Computed values

| formula | system | method | remark | O K-edge absorption onset shift relative to the same atom without the defect [eV] | ΔE_centroid (O K-edge XAS, relative to the same atom without the defect) [eV] |
|---|---|---|---|---|---|
| amorphous InGaZnO4 | O atom (neighbours Ga at 1.89 Å (which has 4 O), Ga at 2.04 Å (5 O), Zn at 2.08 Å (4 O), Zn at 2.16 Å (4 O); 3.71 Å from the defect) at an O vacancy (charge +2; the missing O was bonded to 1 Ga and 2 Zn; nearest metals Zn at 2.3 Å, Zn at 3.0 Å, Ga at 3.4 Å, Zn at 3.5 Å and Ga at 3.6 Å) | r²SCAN with half a core hole | such values missed their lab check; a learned potential made the glass; includes a lasting rearrangement of the glass | -0.12 | -0.05 |
| amorphous In-Ga-Zn oxide (In:Ga:Zn = 1:1:2) | O atom (neighbours Zn at 1.98 Å (which has 3 O), In at 2.08 Å (6 O), In at 2.16 Å (6 O); 3.37 Å from the defect) at an O vacancy (charge 0; the missing O was bonded to 1 In and 2 Zn; nearest metals In at 1.8 Å, Zn at 1.8 Å, Zn at 2.2 Å, Zn at 2.8 Å and In at 3.4 Å) | LAK with a full core hole on r²SCAN geometries | such values missed their lab check; a learned potential made the glass | -0.70 | 0.09 |